DFT results

We ran LAK on r2SCAN geometries on an O atom (bonded to 1 In, 1 Ga and 1 Zn; 3.43 Å from the defect) at interstitial H (charge -1; as H on metal; nearest metals Zn at 1.7 Å, Zn at 1.7 Å, Ga at 3.3 Å, Zn at 3.5 Å and In at 3.7 Å) in InGaZnO4 (amorphous, low density, 5.53 g/cm³) (remark: such values missed their lab check; a learned potential made the glass; usually not the lowest form at this charge) and found that its ¹⁷O C_Q is 4.33 MHz.
We ran scalar-relativistic CCSD(T) on the N–V pair (neutral atoms, isolated) (lowest electronic state found, relative to the separate atoms) (remark: not checked against measurements) and found that its pair interaction energy at an interatomic distance of 1.4 Å is -3.859 eV.